{"formula": "unsupported (101) nanosheet comprising 8 cationic layers of orthorhombic Pca21-HfO₂", "case": "top and bottom surfaces each with 3 adsorbed HF per 36 Å² cell, polar direction c", "xc": "PBEsol on r²SCAN+rVV10 geometries", "remark": "not checked against measurements; includes the effect of the field from its faces' net charge; it may have no barrier to the lower form; only metastable", "slab energy in excess of the bulk crystal and free HF at 0 K, divided by the total area of both surfaces [J/m2]": -0.580, "ΔE vs. bulk m-phase (P21/c) and free HF at 0 K [meV per cation]": -104.7}
{"formula": "unsupported (001) nanosheet comprising 7 cationic layers of orthorhombic Pca21-Hf₀.₅Zr₀.₅O₂", "case": "polar axis along c, alternating Hf and Zr planes, clean surfaces labeled by the as-cut polarization", "xc": "PBEsol on r²SCAN+rVV10 geometries", "remark": "not checked against measurements; the film left that phase as it relaxed, and what it became depends on the search", "surface excess energy per unit area relative to the parent crystal, averaged over both sides [J/m2]": 1.405, "energy with respect to the bulk monoclinic (P21/c) phase [meV per cation]": 387.0, "electron potential energy in vacuum outside the positive polar surface minus that outside the negative one [eV]": 0.06}